Calculated properties

When the reaction Al(CH3)2* → AlCH3* + CH3* (decomposition of an adsorbed fragment; the group's CH3 moves to a surface Ga atom that is bonded to its site, and its Al atom bonds to a surface Ga atom that is bonded to its site) at two bonded surface atoms (Ga-CH3 and Sb-Al(CH3)2) on otherwise unpassivated GaSb(110) surface (periodic surface cell, 1.58 nm²) is calculated with r2SCAN+rVV10 (remark: the surface rearranged as it relaxed), the ΔE$_{ZPE}$ for the forward barrier, measured from the beginning of the path is 0.00 eV and the change in the calculated reaction energy on including ZPE is 0.01 eV.
When the dissociation of adsorbed CH$_3$NCH$_2$ into adsorbed CH$_3$NCH and H on the Co/Si-terminated CoSi$_2$(110) surface is calculated with r2SCAN+rVV10//rev-vdW-DF2 (remark: the same calculation in rev-vdW-DF2 missed its lab check), the activation energy (E$_a$) relative to the adsorbed reactant state is 0.53 eV and the apparent activation energy relative to the gas-phase reactant is -1.56 eV.
When the complex formed by a N-for-O substitution and a N-for-O substitution (NO–NO) in ordered Hf$_{0.5}$Zr$_{0.5}$O$_2$ (Pc, #7) (ordered phase of the alloy, minimum-energy defect configuration at each q) is calculated with HSE06 (remark: the supercell may bias an open shell's anisotropy; not checked against measurements), the formation enthalpy change ΔH$_f$ of the defect (q = +1, E$_F$ = E$_{VBM}$) at -1.5% hydrostatic volumetric strain is 112 meV, the formation enthalpy change ΔH$_f$ of the defect (q = +1, E$_F$ = E$_{VBM}$) at +1.5% hydrostatic volumetric strain is -115 meV, the change in defect formation energy at -2% biaxial strain in the (001) plane for charge state +1, with the Fermi level at the VBM is 117 meV, the change in defect formation energy at +2% biaxial strain in the (001) plane for charge state +1, with the Fermi level at the VBM is -130 meV, the strain-induced shift in formation energy for charge state q = +1 with E$_F$ at the valence band maximum, uniaxial stress along [100], ε = -1% is -17 meV and the strain-induced shift in formation energy for charge state q = +1 with E$_F$ at the valence band maximum, uniaxial stress along [100], ε = +1% is 15 meV.
When an ordered monolayer of the carboxylic acid C7H6O2 (R-COOH → RCOO* + H*, R = phenyl, H* on a surface anion) on bare β-Ga2O3(010) (4.37 molecules per nm², 3 per cell) is calculated with rev-vdW-DF2 (remark: this kind of calculation missed its lab check; such changes were mostly too negative), the coating-induced work function change Δφ from the vacuum level shift under flat-band conditions is -2.16 eV.
We ran LAK on r2SCAN geometries on an H atom (neighbours Zn at 1.64 Å (which has 3 O), In at 2.13 Å (6 O); nearest O at 2.60 and 2.65 Å) at an O vacancy with one H 2.3 Å away (charge 0; as H on metal; the missing O was bonded to 1 In and 3 Zn; the metals nearest to the vacant site are Zn at 1.7 Å, Zn at 1.8 Å, Zn at 1.8 Å, In at 2.3 Å and Ga at 3.6 Å) in amorphous 1:1:4 indium-gallium-zinc oxide (remark: not checked against measurements; a learned potential made the glass; it may ionize in a larger cell; this form is never the stable one in HSE06) and found that its ¹H isotropic hyperfine coupling constant is 135 MHz, its smallest-magnitude eigenvalue of the ¹H hyperfine matrix is 132 MHz, its principal value of A(¹H) with the second-largest magnitude is 134 MHz and its ¹H A-tensor principal value (largest by absolute value) is 138 MHz.
When the complex formed by interstitial H and a P-for-N substitution (H$_\text{i}$–P$_\text{N}$) in wurtzite gallium nitride (P6$_3$mc, #186) (total spin moment of 1 μB in the 0 charge state and 0 μB in the -1 charge state, with a metastable structure in the 0 charge state) is calculated with r2SCAN (remark: one charge is never the lowest (negative U); such barriers missed their lab check, and real ones can be far lower), the classical electron-capture energy barrier from the crossing of the configuration-coordinate curves, initial charge 0 is 0.04 eV, the nonradiative electron capture barrier in the Marcus approximation, charge state 0 before capture is 0.10 eV, the E$_b$,p (classical, CC diagram, q = -1 before capture) is 0.55 eV and the Marcus barrier for hole capture in charge state -1 is 0.16 eV.
We ran harmonic transition-state theory on optB88-vdW//rev-vdW-DF2 on ScBr$_3$* dissociation to ScBr$_2$* and Br* on the Al/Sc-terminated Al$_3$Sc(111) surface with 10.3 preadsorbed Sc atoms per nm² (cell cross-section 1.16 nm^2) (remark: the same calculation in rev-vdW-DF2 missed its lab check on clean surfaces' barriers; may be too fast, as any rise to the separated fragments isn't counted) and found that its log10 of the reactive sticking probability at 300 °C is 0.0.
We ran PBEsol on HSE06 geometries on a substitutional W impurity (WGe) in diamond-cubic germanium (Fd-3m, #227) (at the measured lattice, charge -1, spin 1/2, about D2d symmetry, nucleus: Ge with 4 Ge at 2.44 to 2.46 Å, 4.01 Å from the atom with the most spin, mean of 8 alike) (remark: the isotropic part lacks core polarization) and found that its isotropic ⁷³Ge hyperfine constant is -2.59 MHz and its anisotropic ⁷³Ge hyperfine coupling constant b (A∥ = a + 2b) is -0.23 MHz.
We ran r2SCAN on HSE06 geometries on a Nb-for-Hf substitution (NbHf) in monoclinic hafnia (charge 0, spin 1/2, about C1 symmetry, nucleus: Nb with 7 O at 2.00 to 2.26 Å, part of the defect and with the most spin) (remark: not checked against measurements) and found that its nuclear quadrupole coupling constant for niobium-93 is 119 MHz.
When Mg and Mo co-doped wurtzite GaN (12.5% and 4.17% of cation sites, respectively) (zero pressure, single Ga$_{40}$Mg$_6$Mo$_2$N$_{48}$ SQS realization, uniform (no nucleation or domain walls) switching through the layered hexagonal structure) is calculated with r2SCAN+rVV10, the volume per cation at the transition state is 22.45 Å³, the c/a ratio at the transition state is 1.390 and the calculated band gap (at the transition state) is 1.05 eV.
When C-site B complexed with H in the vicinity of the interface between SiO$_2$ and basal-plane 4H-SiC (depth 1.3 Å in the 4H-SiC, SiO$_2$ on Si-face (0001), interface 1) is calculated with HISS (remark: one site in one model; includes a wider rearrangement of the stack; its depth differs with its charge; not checked against measurements), the binding energy of H relative to a free H atom (positive if bound), charge state +1 before and after binding is 4.38 eV.
We ran RPBE on Ir/Al(111) (single adatom, B step, triangular microfacet) (remark: the same calculation in r2SCAN+rVV10 missed its lab check on barriers; the adatom is metastable, as it's lower once it enters or rearranges the surface; it may sink or react before it hops) and found that its hop barrier on the terrace at the top of the step is 0.257 eV and its E$_d$ for hopping along the lower side of the step edge is 0.464 eV.
We ran harmonic transition-state theory on rev-vdW-DF2 on dissociation of adsorbed CH$_3$OH into adsorbed CH$_3$ and OH on Mo(110) with 2.3 ethylcyclopentadienyl (EtCp) per nm² already adsorbed (cell cross-section 1.75 nm^2) (remark: this method missed its lab check on clean surfaces' barriers) and found that its log10(k$_1$/s⁻¹), forward step, T = 200 °C is 1.4, its log10(k$_1$/s⁻¹), forward step, T = 300 °C is 3.3, its log10(k$_1$/s⁻¹), forward step, T = 400 °C is 4.7, its log10 of the site-normalized backward rate constant in s⁻¹ at unit coverages, 300 °C is -13.0 and its log10 of the reactive sticking coefficient at 300 °C, neglecting site blocking by the layer is -8.6.
When a normal near-interface Si-Si bond with O introduced at the site in model 2 of the SiO$_2$/Si(001) stack (distance from interface 1 into the Si: 1.9 Å) is calculated with HSE06 (remark: one site in one model), the total spin moment in charge state 0 is 0.00 μ_B, the minimum bond length at the O atom (O–Si bond), charge state 0 is 1.620 angstrom and the IAO charge of the O atom, charge state 0 is -0.91 e.
When the NbOI$_2$-type NbOF$_2$ monolayer (geometry optimization started from a polar phase) is calculated with HSE06 on r2SCAN+rVV10 geometries (remark: not checked against measurements; another form is lower than the polar one), the valence band maximum relative to the vacuum above (at X) is -7.032 eV and the E$_C$(Y) − E$_{vac}$,top is -5.574 eV.
We ran HSE06 ΔSCF on a Si atom (bonded to 2 O at 1.63 to 1.64 Å and 2 Si at 2.32 to 2.37 Å; 4.4 Å from the defect's centre; 0.5 Å into the Si from the Si/SiO2 interface at the channel's upper face) at interstitial H (charge +1; 1.0 Å into the amorphous SiO2 from the Si/SiO2 interface at the channel's upper face) in a stack of ZrO$_2$/SiO$_2$ (IL)/Si(001) (remark: atoms' shifts narrowly missed their lab check; one small model of the interface; the frozen core made Si's shifts 12% too large in test molecules) and found that its Si 2p XPS chemical shift from the mean binding energy inside the defect-free silicon is 1.94 eV.
When an O atom (bonded to 1 In and 3 Zn; 2.74 Å from the defect) at an O vacancy (charge +2; the missing O was bonded to 2 In and 2 Zn; nearest metals In at 2.2 Å, Zn at 2.2 Å, In at 2.3 Å, Zn at 2.8 Å and Zn at 3.4 Å) in non-crystalline In-Zn oxide of metal composition In:Zn = 1:2 is calculated with r2SCAN (remark: such values missed their lab check; a learned potential made the glass; the sign means little, as η is near 1), the C_Q(¹⁷O) is 1.89 MHz and the quadrupolar asymmetry is 0.96.
We ran HSE06 on r2SCAN geometries on an In atom (bonded to 5 O at 2.07 to 2.32 Å) in amorphous In-Ga-Zn oxide (In:Ga:Zn = 3:2:1) (defect-free, quenched sample 6) (remark: such values missed their lab check, which had only other elements; a learned potential made the glass) and found that its C_Q(¹¹⁵In) is 280 MHz.
When the reaction Hf(cyclo[CCHCHCHCH])(NH)Cl* → Hf(cyclo[CCHCHCHCH])(NH)* + Cl* on Hf/N-terminated HfN(100) is calculated with rev-vdW-DF2 (remark: this method puts whole depositions too far uphill), the energy of reaction with all species adsorbed separately is 0.61 eV.
We ran r2SCAN+rVV10 on the reaction WF6 → WF5* + F* (dissociative adsorption) on bare Nb(110) (1.23 nm² cell) (remark: a structure isn't fully relaxed; other bonds change too) and found that its QTAIM (Bader) charge of the reacting W atom at the transition state is 2.05 e and its QTAIM (Bader) charge of the reacting F atom at the transition state is -0.77 e.
We ran r2SCAN+rVV10 on the reaction Si-O + HCl → Si-Cl + H-O of one molecule with one Si-O bond in amorphous phase of HfSiO$_4$ (for one 1.6 Å Si–O bond selected for low product energy, attacked Si coordinated by 4 O, leaving O by 2 Si, Si–O–Si angle 130°) (remark: this method missed its lab check on reaction energies; a learned potential made the glass; the search is unsure in glasses with a metal; the molecule splits at another bond first; the attacked bond doesn't fully break) and found that its net reaction energy E$_{rxn}$ (reference: molecule in vacuum and empty glass matrix, negative values favorable) is -0.64 eV.
We ran RPBE on r2SCAN geometries on vanadium diffusing by the vacancy mechanism in Ru$_2$Al$_3$ (I4/mmm, #139) (substitutional on the Al site, paired with an Al vacancy, chemical potentials limited by the elemental phases or spontaneous vacancy formation, competing compounds neglected) (remark: the same calculation in r2SCAN missed its lab check; diffusion in real samples may be far faster) and found that its activation energy of diffusion with equilibrium vacancies, Ru-rich is 2.59 eV and its activation energy of diffusion with equilibrium vacancies, Al-rich is 3.71 eV.
We ran r2SCAN+rVV10 on the etch step *AlCl2 + HCl(g) → *AlCl2-Cl + H (on 1 O) (HCl splitting its H-Cl bond; once the site has reacted with 2 HCl) on bare amorphous Al2O3 (at a site with one Al that starts bonded to O at 1.84, O at 1.87, O at 1.90, Cl at 2.12 and Cl at 2.39 Å, 1.11 nm² cell) (remark: one patch of a glass that a learned potential made; charges from the smooth valence density) and found that its net atomic charge of the reacting Al in the TS from Bader analysis is 2.48 e, its net atomic charge of the reacting O in the TS from Bader analysis is -1.56 e, its net atomic charge of the reacting Cl in the TS from Bader analysis is -0.53 e and its net atomic charge of the reacting H in the TS from Bader analysis is 0.46 e.
When the V_Si–Cl complex in palladium silicide (Pd$_2$Si) (P-62m, #189) (lowest in energy of the symmetry-distinct Si sites, Cl–Pd coordination number 9) is calculated with r2SCAN, the smallest ħω of the three localized Cl modes in a rigid host lattice is 16 meV, the second-lowest of the three local vibrational mode energies of Cl (host atoms fixed) is 28 meV and the ħω_max of the three Cl modes (fixed host) is 28 meV.
When the reaction TaBr* → Ta* + Br* on Al-terminated Al3Ta(110) precovered with 2.9 I per nm² (1.4 nm² cell) is calculated with r2SCAN+rVV10//rev-vdW-DF2 (remark: the same calculation in rev-vdW-DF2 missed its lab check on clean surfaces' barriers), the transition-state energy relative to that on the clean surface, both referenced to the gas phase is -1.24 eV.
When the Si–H bond of SiH$_2$(NH$_2$)–H, a polysilazane or hydrogen-rich nitride cluster model, cleaved by OH⁻ in water (microsolvated by 3 extra waters, 1 mol/L etchant, associative route) is calculated with LC-ωPBE-D3(BJ)/SMD//B3LYP-D4 (remark: this method missed its lab check), the reactant-complex free energy at 25 °C, referenced to the free reactants is 32.9 kJ/mol, the G$_{rel}$ of the 1st TS (forming Si–O bond, 25 °C, zero at separated reactants) is 49.2 kJ/mol, the ΔG of the first intermediate (adduct) vs. separated reactants at 25 °C is 26.1 kJ/mol, the Gibbs free energy of the second transition state (H transfer) relative to the separated reactants at 25 °C is 42.0 kJ/mol, the ΔG of the second intermediate vs. separated reactants (adduct, 25 °C) is 13.7 kJ/mol and the free-energy change at 25 °C on going from the isolated reactants to the third transition state (formation of the Si-O bond) is 45.7 kJ/mol.
We ran r2SCAN+rVV10 on Mg-doped rock-salt BaO (2 Mg replacing Ba in 16 formula units) (a single stress-free quasirandom cell with Cm symmetry, pseudocubic lattice constants a ≤ b ≤ c) (remark: this method missed its lab check) and found that its soft-mode frequency ω$_s$ in the a direction is 150 cm-1, its soft-mode frequency along the b axis is 150 cm-1, its frequency of the soft mode polarized along c is 140 cm-1, its fractional soft-mode contribution to ε$_{ion}$ along a is 0.25, its fractional soft-mode contribution to ε$_{ion}$ along b is 0.25 and its proportion of the ionic dielectric response along c arising from the soft phonon is 0.18.
When a short-circuited Ru(0001)/ZrO$_2$(111)/Ru(0001) capacitor with a polar Pca2_1 film (6 cation planes thick, hcp Ru strained to fit the film, abrupt single-domain model, polarization counted from cubic fluorite, with 1/2 H added for each outermost cation at its top interface) is calculated with RPBE on r2SCAN+rVV10 geometries (remark: not checked against measurements), the ΔΦ$_{Bn}$ (mean of top and bottom interfaces, up minus down polarization) is -0.10 eV and the energy difference between polarization states (up minus down) is -0.16 J/m^2.
When an O atom (bonded to 1 Ga at 1.91 Å, 1 Zn at 1.94 Å and 1 In at 2.24 Å; 3.0 Å from the defect's centre; 2.6 Å into the amorphous In3GaZn2O8 from the interface) at an O vacancy with added N (charge +1; 0.1 Å into the amorphous In3GaZn2O8 from the interface) in a stack of amorphous In$_3$GaZn$_2$O$_8$ with an amorphous Al$_2$O$_3$ overlayer is calculated with r2SCAN ΔSCF on HSE06 geometries (remark: atoms' shifts narrowly missed their lab check; one small model of the interface), the O 1s BE shift vs. the same atom without the defect is 0.23 eV.
We ran r2SCAN on an ordered alloy with Cu substituting for 1 of 16 W atoms in tungsten (W) (Im-3m, #229) (uncharged W$_{15}$Cu ordered cell, symmetry Pm-3m, pulled along [100] under uniaxial stress) and found that its lateral strain in the [010] direction at 13.8% elongation is -4.4 %, its lateral strain in the [010] direction at 15% elongation is -4.9 %, its lateral strain in the [010] direction at 16.2% elongation is -5.4 % and its lateral strain in the [010] direction at 17.5% elongation is -5.9 %.
When HCl* + O* → OH* + Cl* on an Si/Ti-terminated Ti$_5$Si$_3$(0001) slab is calculated with r2SCAN+rVV10//rev-vdW-DF2 (remark: the same calculation in rev-vdW-DF2 missed its lab check; run without spin, with rev-vdW-DF2's change with spin added; the program warned about an electronic state; an adsorbed atom has sunk below the surface), the energy barrier measured from the isolated adsorbed reactants is 0.27 eV.
We ran r2SCAN+rVV10 on ferroelectric orthorhombic (Pca2_1) ZrO$_2$ with 1.56% uncompensated oxygen vacancies (per O site) ((111) film strained +2% biaxially, Zr$_{32}$O$_{63}$ model cell, uniform switching in which each polar layer turns spacer and each spacer turns polar) and found that its mean anion displacement between the two polarization states, relative to the cations is 0.532 angstrom and its mean effective charge of an anion over its switching displacement is -1.99 e.